Q: What does OFR2 give for BaMgO₂ (space group P4/nmm, #129)?
A: The calculated E_g^dir is 2.948 eV.

Task: estimate the DFT-r2SCAN result for the (10-10) surface of HfTaN2 (space group P-3m1) (5.2 Å film).
Answer: average nearest-neighbor distance 2.139 angstrom, height difference between the highest and lowest nuclei in the film 3.784 angstrom and smallest interatomic separation 2.080 angstrom

Task: estimate the EV93 result for Pb8Se3S3Te2 (space group F222) (remark: doubtful).
Answer: orientationally averaged effective hole mass (harmonic average) 0.131 m0

Task: estimate the DFT-r2SCAN result for a neutral P-on-S antisite in Cs2Al2P2S (space group C2/m) (35-atom cell).
Answer: calculated highest occupied to lowest unoccupied eigenvalue gap 0.893 eV

Q: What does DFT (LDA) give for the (010) surface of Nb5Al (space group Cmmm) (13.6 Å film) (remark: doubtful: it includes the strain energy of another functional's geometry)?
A: The surface formation energy is 2.87 J m⁻².

Task: estimate the DFT-PBEsol result for RuIr₂Co₂(0001) (space group R3̄m, #166) (film 10.5 angstroms in thickness).
Answer: work function Φ 5.54 eV

Q: What does DFT (LDA) give for MgNiSi(100) (space group P4/nmm, #129) (film 3.8 angstroms in thickness) (remark: doubtful)?
A: The work function Φ is 4.46 eV.

Task: estimate the DFT-HSE06 result for HfTaAu(100) (space group P4/nmm, #129) (film 6.9 angstroms in thickness).
Answer: calculated band gap 0.00 eV

Q: What does rVV10 give for the (11-20) surface of SrBiO3 (space group R-3) (12.2 Å film)?
A: The ionization potential is 5.29 eV.

Task: estimate the DFT-r2SCAN result for Ni₃Bi₂Se₂ (space group I2₁3, #199).
Answer: lattice parameter along the a axis 8.155 angstrom

Task: estimate the DFT-r2SCAN result for Ta₅VNi₂ (space group P4̄m2, #115).
Answer: near-Fermi-level density of states (DOS, window half-width ≈ 0.4 eV) 1.045 states/eV per atom and ΔE_mix vs. Pm3̄n Ta₃Ni and Pm3̄n V₃Ni 23.86 meV/atom

Task: estimate the revTPSS result for triclinic BiTaO₄ (remark: doubtful: it includes the strain energy of another functional's geometry).
Answer: ΔE_f -2.21 eV per atom

Q: What does DFT-PBEsol give for As substituting for P in TiNi4P2 (space group P42/mnm) (1 in 8)?
A: The near-Fermi-level density of states (DOS, window half-width ≈ 0.4 eV) is 0.759 states/eV per atom.

Q: What does vdW-DF3-opt2 give for a neutral N vacancy (site 4 of 4) in Hf₄CN₃ (space group C2/m, #12) (periodic cell with 48 atoms)?
A: The near-Fermi-level density of states (DOS, window half-width ≈ 0.4 eV) is 0.264 states/eV per atom.

Q: What does HSEsol give for K₂LiInAs₂ (space group Cmce, #64)?
A: The calculated E_g^dir is 1.300 eV.

Task: estimate the MACE-MPA-0 (machine-learned potential) result for the (010) surface of K2W2O7 (space group P21/c) (6.9 Å film) (remark: doubtful).
Answer: surface formation energy 0.25 J m⁻²

Q: What does BLYP give for a neutral Zn vacancy in BeZnSe₂ (space group P4̄m2, #115) (periodic cell with 32 atoms) (remark: doubtful: the moment doesn't fit the electron count, so bands are partly filled on this k-mesh)?
A: The total spin magnetic moment of the cell is 0.960 μB and the largest atomic spin magnetic moment is 0.113 μB.

Q: What does DFT-r2SCAN give for CrCu₈(110) (space group I4/mmm, #139) (film 10.8 angstroms in thickness)?
A: The average nearest-neighbor distance is 2.503 angstrom, the height difference between the highest and lowest nuclei in the film is 8.999 angstrom and the smallest interatomic separation is 2.480 angstrom.

Task: estimate the DFT-r2SCAN result for Au₂Cu (space group I4/mmm, #139) (remark: doubtful: the k-mesh, or the interpolation on it, may be too coarse).
Answer: lattice parameter along the a axis 2.914 angstrom and lattice constant c 10.98 angstrom

Q: What does HSE12s give for ordered Zr₀.₈Ti₀.₂C (space group C2/m, #12)?
A: The near-Fermi-level density of states (DOS, window half-width ≈ 0.4 eV) is 0.111 states/eV per atom.

Task: estimate the HISS result for a neutral O vacancy (2-fold site) in α-FeSO4 (space group Cmcm) (36-atom cell).
Answer: calculated highest occupied to lowest unoccupied eigenvalue gap 5.132 eV, total spin magnetic moment of the cell 24 μB and largest atomic spin magnetic moment 3.613 μB

Q: What does vdW-DF2 give for a neutral Hf vacancy in HfZr₂V₂N₅ (space group R3̄m, #166) (periodic cell with 40 atoms)?
A: The near-Fermi-level density of states (DOS, window half-width ≈ 0.4 eV) is 0.465 states/eV per atom, the total spin magnetic moment of the cell is 0.028 μB and the largest atomic spin magnetic moment is 0.003 μB.

Q: What does DFT-HSE06 give for the (11-20) surface of InGaP2 (space group R-3m) (8.0 Å film)?
A: The conduction band minimum below the vacuum level is 3.85 eV.

Task: estimate the DFT-PBEsol result for the (110) surface of GeSiC (space group I41md) (14.2 Å film).
Answer: conduction band minimum below the vacuum level 5.04 eV